Calculations on a complex of silicon on the aluminum site and a nitrogen vacancy defect (Si$_\text{Al}$–v$_\text{N}$) in AlN (total magnetic moment 0 μB for q = 0 and 1 μB for q = -1) with HISS + one-dimensional multiphonon theory with HSE06 coupling (remark: from an extrapolated curve; other routes probably dominate; such values missed their lab check badly, and real capture can be far faster) yield a direct MPE electron capture cross section at room temperature (initial charge 0) of 1.4e-17 cm².
Calculations on a bilayer of PtSSe (S-Pt-Se from the bottom) on GaS in AbbA CbA stacking (sites lettered from the bottom, anions in capitals, strained to a common lattice) with HSE06 on r2SCAN+rVV10 geometries (remark: not checked against measurements) yield an E$_{VBM}$ − E$_{vac}$ (top-side vacuum, k at 0.23 of Γ→K) of -5.713 eV, a fraction of the VBM state localized on layer 1 from the bottom of 47 %, a fraction of the VBM state localized on layer 2 from the bottom of 53 %, an energy of the conduction band bottom at 0.46 of the Γ-to-M distance, measured from the vacuum level above of -3.847 eV, a fraction of the CBM state localized on layer 1 from the bottom of 3 % and a fraction of the CBM state localized on layer 2 from the bottom of 97 %.
Calculations on rhenium on the magnesium site (Re$_\text{Mg}$) in MgO (total magnetic moment 1 μB for q = +4 and 2 μB for q = +3) with DD-r2SCAN (remark: an unsure charge correction) yield a generalized coordinate change ΔQ, charge states +4/+3 of 1.07 amu^½ Å and a maximum displacement of any atom between the q = +4 and q = +3 geometries of 0.09 angstrom.
Calculations on the reaction Ti-O + NH3 → Ti-NH2 + H-O of one molecule with one Ti-O bond in SrTiO$_3$ in the amorphous state (at one 1.92 Å bond picked as typical, with the attacked Ti bonded to 5 O, and the leaving O to 3 Ti and 2 Sr at angles of 84°, 92°, 102° and 114° to the bond) with transition-state theory on r2SCAN+rVV10 (remark: not checked against measurements; a learned potential made the glass; other bonds change too; includes the molecule's move from another atom, where it may react more easily; the attacked bond doesn't fully break; no tunnelling or back reaction) yield a log₁₀(k$_0$/s⁻¹) at 25 °C, with the zero-point term absorbed into the prefactor k$_0$ of 15.2, a log₁₀(k$_0$/s⁻¹) at 400 °C, with the zero-point term absorbed into the prefactor k$_0$ of 14.2 and a log₁₀(k$_0$/s⁻¹) at 900 °C, with the zero-point term absorbed into the prefactor k$_0$ of 14.0.